DFT results

compound; space group; method; maximum phonon wavenumber [cm⁻¹]; highest zone-centre LO frequency [cm⁻¹]; phonon band centre [cm⁻¹]; Θ_D from the first moment of the phonon DOS [K]; largest phonon band gap [cm⁻¹]; ZPVE [meV per atom]
Ag2SeS3; Cc; r2SCAN meta-GGA; 390; 390; 160; 308; 41; 29.8